DFT results

S on Se's site beside a vacancy of Se in the same plane in free-standing monolayer 2H-WSe2
functional: r²SCAN+rVV10
remark: not checked against measurements
binding energy (positive if they attract) (between neutral defects): -0.01 eV